ScCuAg intermetallic (I4mm, #107) | DFT (PBEsol) | intrinsic resistivity at 300 K 11 μΩ cm
Rb2AsPSe6 (Imm2) | DFT (r2SCAN) | E_form -0.6 eV atom⁻¹
w-BN (P6₃mc, #186), -4.5% [112̄0] uniaxial strain, lateral dimensions fixed | MN15-L | theoretical bandgap 5.0 eV; vs experiment: unstrained BN (phase not stated): band gap = 6.4 eV (300 K, indirect)
MgS (magnesium sulfide) (R3m, #160), in the MgSe lattice | DD-RSH-CAM | theoretical E_g (direct) 4.608 eV